- InGaZnO4 with an amorphous structure, O atom (bonded to 1 In, 1 Ga and 1 Zn; 2.71 Å from the defect) at interstitial H (charge -1; as H on metal; nearest metals In at 1.8 Å, In at 2.0 Å, Ga at 3.0 Å, Ga at 3.0 Å and In at 3.1 Å): r2SCAN (remark: such values missed their lab check; a learned potential made the glass; usually not the lowest form at this charge; includes a lasting rearrangement of the glass; the sign means little, as η is near 1) NQCC C_Q for ¹⁷O 4.59 MHz, quadrupolar asymmetry parameter ηQ 0.96